compound & case & functional & remark & result \\
\hline
Si2N2O in the amorphous state & reaction Si-O + NH3 → Si-NH2 + H-O of one molecule with one Si-O bond, precursor complex at one typical site, r(Si–O) = 1.64 Å, first shell of attacked Si: 1 O + 3 N, of leaving O: 2 Si, θ(Si–O–Si) = 114° & r2SCAN+rVV10 & a learned potential made the glass; other bonds change too & distance between the attacked Si and the leaving O 1.63 Å; Si–N distance (attacked atom to the molecule's N) 3.00 Å; N–H distance (N from the molecule, H the transferred atom) 1.03 Å; d(O_leaving–H_transferred) 2.37 Å \\
SiO2 in the amorphous state & reaction Si-O + HCl → Si-Cl + H-O of one molecule with one Si-O bond, at the saddle point, for one site chosen for a low-lying TS (bond length 1.62 Å, attacked Si neighbors: 4 O, leaving O neighbors: 2 Si, Si–O–Si angle: 128°) & r2SCAN+rVV10 & a learned potential made the glass; the highest of 2 saddles; a higher saddle may lie on the way & distance between the attacked Si and the leaving O 2.37 Å; Si–Cl distance (attacked atom to the molecule's Cl) 2.10 Å; Cl–H distance (Cl from the molecule, H the transferred atom) 2.52 Å; d(O_leaving–H_transferred) 0.98 Å \\
amorphous SiO2 with one OH group per six Si atoms (Si36O75H6 model) & reaction Si-O + HF → Si-F + H-O of one molecule with one Si-O bond, in the product structure for one 1.61 Å bond of the attacked SiO4 unit, selected for low transition-state energy, the leaving O bridging 2 Si at an angle of 130° & r2SCAN+rVV10 & the glass is a bond-switching model; the attacked bond doesn't fully break & distance between the attacked Si and the leaving O 1.84 Å; Si–F distance (attacked atom to the molecule's F) 1.71 Å; F–H distance (F from the molecule, H the transferred atom) 1.93 Å; d(O_leaving–H_transferred) 0.98 Å \\
amorphous Hf2Si2O5N2 & reaction Si-O + HF → Si-F + H-O of one molecule with one Si-O bond, at one 1.59 Å bond picked as typical, with the attacked Si bonded to 2 O and 2 N, and the leaving O to 1 Si and 1 Hf at an angle of 171° to the bond, at the transition state & r2SCAN+rVV10 & a learned potential made the glass; other bonds change too; the attacked bond doesn't fully break & distance between the attacked Si and the leaving O 1.70 Å; Si–F distance (attacked atom to the molecule's F) 2.01 Å; F–H distance (F from the molecule, H the transferred atom) 1.48 Å; d(O_leaving–H_transferred) 1.02 Å \\
La2Si2O7 in the amorphous state & reaction Si-O + H2O → Si-OH + H-O of one molecule with one Si-O bond, at one 1.62 Å bond picked for a low product, with the attacked Si bonded to 4 O, and the leaving O to 1 Si and 2 La at angles of 100° and 145° to the bond, in the product & r2SCAN+rVV10 & a learned potential made the glass; other bonds change too & distance between the attacked Si and the leaving O 3.34 Å; Si–O distance (attacked atom to the molecule's O) 1.66 Å; O–H distance (O from the molecule, H the transferred atom) 2.99 Å; d(O_leaving–H_transferred) 0.98 Å \\
amorphous silicon oxycarbide with 9% C and no H (modelled as Si42C10O64) & reaction Si-O + H2O → Si-OH + H-O of one molecule with one Si-O bond, at one 1.67 Å bond picked for a low transition state, with the attacked Si bonded to 4 O, and the leaving O to 2 Si at an angle of 133° to the bond, in the product & r2SCAN+rVV10 & the glass is a bond-switching model & distance between the attacked Si and the leaving O 3.22 Å; Si–O distance (attacked atom to the molecule's O) 1.60 Å; O–H distance (O from the molecule, H the transferred atom) 3.40 Å; d(O_leaving–H_transferred) 0.97 Å \\
porous OSG (SiCOH) with CH3/Si = 2/3 (Si27C18O45H54 cell) & reaction Si-O + HCl → Si-Cl + H-O of one molecule with one Si-O bond, reactant complex, for one Si–O bond (1.63 Å, Si–O–Si angle 144°) chosen for a low-lying TS, with 3 O and 1 C around the attacked Si and 2 Si around the leaving O & r2SCAN+rVV10 & the glass is a bond-switching model & distance between the attacked Si and the leaving O 1.63 Å; Si–Cl distance (attacked atom to the molecule's Cl) 4.15 Å; Cl–H distance (Cl from the molecule, H the transferred atom) 1.30 Å; d(O_leaving–H_transferred) 4.58 Å \\
PSG with a cation fraction P/(P + Si) of 1/9 (model Si32P4O74) & reaction Si-O + HBr → Si-Br + H-O of one molecule with one Si-O bond, in the reactant complex for cleavage of one typical Si–O bond (length 1.62 Å, Si–O–Si angle 148°, Si center bound to 4 O, departing O to 2 Si) & r2SCAN+rVV10 & the glass is a bond-switching model & distance between the attacked Si and the leaving O 1.63 Å; Si–Br distance (attacked atom to the molecule's Br) 4.07 Å; Br–H distance (Br from the molecule, H the transferred atom) 1.43 Å; d(O_leaving–H_transferred) 2.41 Å \\
Al2SiO5 in the amorphous state & reaction Si-O + HF → Si-F + H-O of one molecule with one Si-O bond, at one 1.57 Å bond picked for a low transition state, with the attacked Si bonded to 4 O, and the leaving O to 1 Si and 1 Al at an angle of 121° to the bond, in the product & r2SCAN+rVV10 & a learned potential made the glass; other bonds change too; the attacked bond doesn't fully break & distance between the attacked Si and the leaving O 1.77 Å; Si–F distance (attacked atom to the molecule's F) 1.77 Å; F–H distance (F from the molecule, H the transferred atom) 2.43 Å; d(O_leaving–H_transferred) 0.97 Å \\
MgSiO3 in the amorphous state & reaction Si-O + HF → Si-F + H-O of one molecule with one Si-O bond, at one 1.7 Å bond picked as typical, with the attacked Si bonded to 4 O, and the leaving O to 2 Si and 1 Mg at angles of 110° and 111° to the bond, with the molecule beside it, before it reacts & r2SCAN+rVV10 & a learned potential made the glass & distance between the attacked Si and the leaving O 1.78 Å; Si–F distance (attacked atom to the molecule's F) 2.48 Å; F–H distance (F from the molecule, H the transferred atom) 0.99 Å; d(O_leaving–H_transferred) 1.47 Å \\
amorphous Si4O5N2 & reaction Si-O + H2O → Si-OH + H-O of one molecule with one Si-O bond, at one 1.62 Å bond picked as typical, with the attacked Si bonded to 4 O, and the leaving O to 2 Si at an angle of 128° to the bond, with the molecule beside it, before it reacts & r2SCAN+rVV10 & a learned potential made the glass & distance between the attacked Si and the leaving O 1.62 Å; Si–O distance (attacked atom to the molecule's O) 3.55 Å; O–H distance (O from the molecule, H the transferred atom) 0.97 Å; d(O_leaving–H_transferred) 4.09 Å \\
carbon-bridged OSG (SiCOH) with bridging CH2:O = 1:3 (model Si32C16O48H32) & reaction Si-O + HF → Si-F + H-O of one molecule with one Si-O bond, post-reaction structure for a 1.63 Å scissile bond chosen as representative, where the attacked silicon had 4 O ligands and the leaving oxygen bound 2 Si at 128° to the bond & r2SCAN+rVV10 & the glass is a bond-switching model & distance between the attacked Si and the leaving O 2.61 Å; Si–F distance (attacked atom to the molecule's F) 1.62 Å; F–H distance (F from the molecule, H the transferred atom) 1.77 Å; d(O_leaving–H_transferred) 0.97 Å \\
B- and P-doped silica glass with B:P:Si = 3:2:14 (simulated as Si28B6P4O75) & reaction Si-O + HF → Si-F + H-O of one molecule with one Si-O bond, in the reactant complex for cleavage of one typical Si–O bond (length 1.62 Å, Si–O–Si angle 143°, Si center bound to 4 O, departing O to 2 Si) & r2SCAN+rVV10 & the glass is a bond-switching model & distance between the attacked Si and the leaving O 1.61 Å; Si–F distance (attacked atom to the molecule's F) 2.89 Å; F–H distance (F from the molecule, H the transferred atom) 0.95 Å; d(O_leaving–H_transferred) 2.97 Å \\
amorphous HfSiO4 & reaction Si-O + H2O → Si-OH + H-O of one molecule with one Si-O bond, at one 1.65 Å bond picked for a low transition state, with the attacked Si bonded to 4 O, and the leaving O to 1 Si and 2 Hf at angles of 102° and 127° to the bond, with the molecule beside it, before it reacts & r2SCAN+rVV10 & a learned potential made the glass; other bonds change too & distance between the attacked Si and the leaving O 1.64 Å; Si–O distance (attacked atom to the molecule's O) 2.90 Å; O–H distance (O from the molecule, H the transferred atom) 0.98 Å; d(O_leaving–H_transferred) 2.03 Å \\
amorphous Zn2SiO4 & reaction Si-O + H2O → Si-OH + H-O of one molecule with one Si-O bond, at one 1.62 Å bond picked for a low transition state, with the attacked Si bonded to 4 O, and the leaving O to 1 Si and 2 Zn at angles of 95° and 142° to the bond, with the molecule beside it, before it reacts & r2SCAN+rVV10 & a learned potential made the glass; other bonds change too & distance between the attacked Si and the leaving O 1.63 Å; Si–O distance (attacked atom to the molecule's O) 3.15 Å; O–H distance (O from the molecule, H the transferred atom) 0.99 Å; d(O_leaving–H_transferred) 3.11 Å \\
borosilicate glass with four B to 15 Si (modelled as Si30B8O72) & reaction Si-O + HF → Si-F + H-O of one molecule with one Si-O bond, at one 1.63 Å bond picked for a low product, with the attacked Si bonded to 4 O, and the leaving O to 1 B and 1 Si at an angle of 137° to the bond, in the product & r2SCAN+rVV10 & the glass is a bond-switching model & distance between the attacked Si and the leaving O 2.89 Å; Si–F distance (attacked atom to the molecule's F) 1.60 Å; F–H distance (F from the molecule, H the transferred atom) 2.07 Å; d(O_leaving–H_transferred) 0.97 Å \\